Task: estimate the r2SCAN+rVV10 result for CH₆MnN₁₀ [P2₁/c, monoclinic].
Answer: electron density-of-states effective mass 4.4 m0, NC (300 K) 2.3e+20 per cm³, energy of the next same-spin conduction band above the lowest conduction band 0.00 eV, effective hole mass 6.9 m0, mdh* 7.0 m0 and valence band effective density of states Nv at 300 K 4.7e+20 per cm³

Q: What does r2SCAN+U+rVV10 give for FePCl₈ [Pbcm, orthorhombic]?
A: The electron density-of-states effective mass is 16 m0, the NC (300 K) is 1.7e+21 per cm³, the energy of the next same-spin conduction band above the lowest conduction band is 0.00 eV, the effective hole mass is 4.7 m0, the mdh* is 7.6 m0 and the valence band effective density of states Nv at 300 K is 5.3e+20 per cm³.

Q: What does DFT-r2SCAN give for Li₃OsCl₈ [C222, orthorhombic]?
A: The electron density-of-states effective mass is 5.9 m0, the NC (300 K) is 3.6e+20 per cm³, the energy of the next same-spin conduction band above the lowest conduction band is 0.09 eV, the effective hole mass is 3.6 m0, the mdh* is 6.9 m0 and the valence band effective density of states Nv at 300 K is 4.5e+20 per cm³.

Task: estimate the r2SCAN+rVV10 result for Tl₄La₃NpS₈ [R3̄m, rhombohedral].
Answer: electron density-of-states effective mass 1.9 m0, NC (300 K) 6.6e+19 per cm³, energy of the next same-spin conduction band above the lowest conduction band 0.05 eV, effective hole mass 3.8 m0, mdh* 6.2 m0 and valence band effective density of states Nv at 300 K 3.8e+20 per cm³

Q: What does DFT-r2SCAN give for wurtzite CdO [P63mc]?
A: The electron density-of-states effective mass is 0.066 m0, the NC (300 K) is 4.2e+17 per cm³, the CB1–CB2 separation is 4.25 eV, the effective hole mass is 1.6 m0, the mdh* is 2.6 m0 and the valence band effective density of states Nv at 300 K is 1e+20 per cm³.

Q: What does r2SCAN+rVV10 give for AgScTe2 [R-3m]?
A: The electron density-of-states effective mass is 1.8 m0, the NC (300 K) is 6.3e+19 per cm³, the CB1–CB2 separation is 0.89 eV, the effective hole mass is 0.25 m0, the mdh* is 0.54 m0 and the valence band effective density of states Nv at 300 K is 1e+19 per cm³.

Q: What does r2SCAN+rVV10 give for C₂O₅F₂ [P4₁2₁2, tetragonal]?
A: The electron density-of-states effective mass is 9.5 m0, the NC (300 K) is 7.4e+20 per cm³, the CB1–CB2 separation is 0.00 eV, the effective hole mass is 14 m0, the mdh* is 19 m0 and the valence band effective density of states Nv at 300 K is 2.1e+21 per cm³.

Q: What does DFT-r2SCAN give for SrNdIO₆ [P3̄1c, trigonal]?
A: The electron density-of-states effective mass is 0.68 m0, the NC (300 K) is 1.4e+19 per cm³, the CB1–CB2 separation is 0.42 eV, the effective hole mass is 7.1 m0, the mdh* is 13 m0 and the valence band effective density of states Nv at 300 K is 1.1e+21 per cm³.

Task: estimate the DFT-r2SCAN result for LiMnRuO₆ [C2, monoclinic].
Answer: electron density-of-states effective mass 8.2 m0, NC (300 K) 5.9e+20 per cm³, energy of the next same-spin conduction band above the lowest conduction band 0.22 eV, effective hole mass 4.4 m0, mdh* 4.6 m0 and valence band effective density of states Nv at 300 K 2.5e+20 per cm³

Task: estimate the r2SCAN+rVV10 result for C₂₃H₃₂N₄ [P1, triclinic].
Answer: electron density-of-states effective mass 9.2 m0, NC (300 K) 7e+20 per cm³, CB1–CB2 separation 0.34 eV, effective hole mass 12 m0, mdh* 9.7 m0 and valence band effective density of states Nv at 300 K 7.5e+20 per cm³

Q: What does DFT-r2SCAN give for Ca₂LaPaO₆ [R3, rhombohedral]?
A: The electron density-of-states effective mass is 41 m0, the NC (300 K) is 6.7e+21 per cm³, the CB1–CB2 separation is 0.47 eV, the effective hole mass is 3.2 m0, the mdh* is 9.4 m0 and the valence band effective density of states Nv at 300 K is 7.3e+20 per cm³.

Task: estimate the r2SCAN+rVV10 result for C₁₈H₁₄O₂S₂ [P1̄, triclinic].
Answer: electron density-of-states effective mass 3.7 m0, NC (300 K) 1.8e+20 per cm³, CB1–CB2 separation 0.53 eV, effective hole mass 2.5 m0, mdh* 3.7 m0 and valence band effective density of states Nv at 300 K 1.8e+20 per cm³

Task: estimate the r2SCAN+rVV10 result for C₂₈H₃₆S₂ [P1̄, triclinic].
Answer: electron density-of-states effective mass 4.8 m0, NC (300 K) 2.7e+20 per cm³, CB1–CB2 separation 0.19 eV, effective hole mass 4.3 m0, mdh* 6.4 m0 and valence band effective density of states Nv at 300 K 4e+20 per cm³

Q: What does DFT-r2SCAN give for Gd₂Zn(SO₄)₂(TeO₃)₂ [P1̄, triclinic]?
A: The electron density-of-states effective mass is 23 m0, the NC (300 K) is 2.8e+21 per cm³, the energy of the next same-spin conduction band above the lowest conduction band is 0.00 eV, the E_CBM(opposite spin) − E_CBM is 0.19 eV, the effective hole mass is 5.3 m0 and the mdh* is 5.7 m0.

Task: estimate the r2SCAN+rVV10 result for TlAlBr₄ [P2/c, monoclinic].
Answer: electron density-of-states effective mass 2.1 m0, NC (300 K) 7.5e+19 per cm³, CB1–CB2 separation 0.00 eV, effective hole mass 3.6 m0, mdh* 3.7 m0 and valence band effective density of states Nv at 300 K 1.8e+20 per cm³

Task: estimate the r2SCAN+rVV10 result for SnTe₂ [Ibam, orthorhombic].
Answer: electron density-of-states effective mass 0.31 m0, NC (300 K) 4.2e+18 per cm³, CB1–CB2 separation 2.02 eV, effective hole mass 0.75 m0, mdh* 1.2 m0 and valence band effective density of states Nv at 300 K 3.1e+19 per cm³

Q: What does DFT-r2SCAN give for HoTaO₄ [C2/c, monoclinic]?
A: The electron density-of-states effective mass is 3.2 m0, the NC (300 K) is 1.4e+20 per cm³, the CB1–CB2 separation is 0.08 eV, the effective hole mass is 2.3 m0, the mdh* is 2.8 m0 and the valence band effective density of states Nv at 300 K is 1.2e+20 per cm³.

Task: estimate the r2SCAN+rVV10 result for Tl₃LaY₂S₆ [C2/m, monoclinic].
Answer: electron density-of-states effective mass 3.0 m0, NC (300 K) 1.3e+20 per cm³, CB1–CB2 separation 0.02 eV, effective hole mass 0.39 m0, mdh* 0.42 m0 and valence band effective density of states Nv at 300 K 6.9e+18 per cm³

Q: What does r2SCAN+U+rVV10 give for CsNaV₂Cl₈ [R3̄, rhombohedral]?
A: The electron density-of-states effective mass is 10 m0, the NC (300 K) is 8.5e+20 per cm³, the energy of the next same-spin conduction band above the lowest conduction band is 0.00 eV, the E_CBM(opposite spin) − E_CBM is 0.87 eV, the effective hole mass is 14 m0 and the mdh* is 11 m0.

Q: What does r2SCAN+rVV10 give for C₂₄H₃₂CuN₄O₆ [P1̄, triclinic]?
A: The electron density-of-states effective mass is 8.9 m0, the NC (300 K) is 6.6e+20 per cm³, the energy of the next same-spin conduction band above the lowest conduction band is 1.57 eV, the E_CBM(opposite spin) − E_CBM is 1.58 eV, the effective hole mass is 22 m0 and the mdh* is 7.4 m0.

Task: estimate the DFT-r2SCAN result for scheelite SrWO₄ [I4₁/a, tetragonal].
Answer: electron density-of-states effective mass 3.7 m0, NC (300 K) 1.8e+20 per cm³, CB1–CB2 separation 0.01 eV, effective hole mass 3.6 m0, mdh* 6.7 m0 and valence band effective density of states Nv at 300 K 4.3e+20 per cm³

Q: What does r2SCAN+rVV10 give for Rb₂NaLaBr₆ [P2₁/c, monoclinic]?
A: The electron density-of-states effective mass is 36 m0, the NC (300 K) is 5.4e+21 per cm³, the CB1–CB2 separation is 0.00 eV, the effective hole mass is 17 m0, the mdh* is 19 m0 and the valence band effective density of states Nv at 300 K is 2.1e+21 per cm³.

Q: What does DFT-r2SCAN give for K₃PaF₇ [Cm, monoclinic]?
A: The electron density-of-states effective mass is 28 m0, the NC (300 K) is 3.7e+21 per cm³, the energy of the next same-spin conduction band above the lowest conduction band is 0.02 eV, the E_CBM(opposite spin) − E_CBM is 0.12 eV, the mdh* is 26 m0 and the valence band effective density of states Nv at 300 K is 3.3e+21 per cm³.

Task: estimate the r2SCAN+U result for NaCaUCl₆ [P3̄1c, trigonal].
Answer: electron density-of-states effective mass 3.4 m0, NC (300 K) 1.6e+20 per cm³, energy of the next same-spin conduction band above the lowest conduction band 0.00 eV, E_CBM(opposite spin) − E_CBM 0.44 eV, mdh* 36 m0 and valence band effective density of states Nv at 300 K 5.5e+21 per cm³